aqueous [Ce(NO3)(H2O)7]²⁺, capped square antiprismatic, doublet, ligand bound by 2 O; ligand, in any protonation state: nitrate by B3LYP-D4/C-PCM with 12 explicit outer waters -> mean bond length from Ce to the ligand's O 2.744 Å, mean bond length from Ce to water 2.578 Å, number of hydrogen bonds donated to the outer waters 14, number of hydrogen bonds accepted from the outer waters 5